transition-state theory on HSE06-D3(BJ)//r2SCAN+rVV10 predicts that the reaction Hf(MeCp)2Me(OMe) → Hf(MeCp)2(OMe)* + Me* (opening one of the surface's Si-O bonds; Hf(MeCp)2Me(OMe) = methoxo(methyl)bis(methylcyclopentadienyl)hafnium) on amorphous SiO2 dried to 1.4 free OH per nm², with strained Si atoms exposed (1.45 nm² cell, gas at 10 Pa) (remark: r2SCAN+rVV10 missed its lab check on sticking probabilities; a higher saddle may lie on the way; one patch of a glass that a learned potential made; the slab has a lower form) has a Arrhenius activation energy of the reaction from the adsorbed state (250 °C) of 0.84 eV, a log10 of the rate constant of the reaction from the adsorbed state in s⁻¹ (250 °C) of 4.8, a log10 of the reverse rate constant in s⁻¹ (250 °C) of -10.1 and a log10 of the reaction probability per collision (250 °C) of 0.0.
transition-state theory on r2SCAN+rVV10 predicts that the reaction HfCl4 → HfCl3* + Cl* at a full inhibitor layer of aniline (bound by aniline + OH* → C6H6N* + H2O; 4.9 per nm²), less one molecule per cell, on hydroxylated (0001) face of hexagonal wurtzite ZnO with OH in bridging positions at 5.6 groups per nm² (1.44 nm² cell, gas at 10 Pa) (remark: not checked against measurements; from a constrained structure, not a true saddle; the polar slab has an unscreened field; the top may be a constrained point on the way into the layer; with estimated vibrations) has a Arrhenius activation energy of the reaction from the adsorbed state (250 °C) of 0.95 eV, a log10 of the prefactor of the reaction from the adsorbed state in s⁻¹ (250 °C) of 11.6, a log10 of the rate constant of the reaction from the adsorbed state in s⁻¹ (250 °C) of 2.5 and a log10 of the reaction probability per collision (250 °C) of -9.6.